Simulation summary

reaction Ru(EtCp)(dmpd)(g) + 4 CH3CH2OH(g) → Ru(s) + 4 CH3CHO(g) + 7 C2H4(g), dmpd: 2,4-dimethylpentadienyl by r²SCAN+rVV10//rev-vdW-DF2 (remark: this method missed its lab check, putting depositions too far uphill) => reaction energy from total electronic energies 6.64 eV, free energy change of the reaction at 200 °C, 1 bar of each gas 0.93 eV, free energy change of the reaction at 300 °C, 1 bar of each gas -0.10 eV, free energy change of the reaction at 400 °C, 1 bar of each gas -1.12 eV